Simulation summary

MEAM (force field) predicts that MnCoNi6 in P4/mmm (-0.5% uniaxial strain along [001]) has an E(ε) − E(0) of 0.114 meV/atom and a uniaxial stress (tension positive) of -0.682 GPa.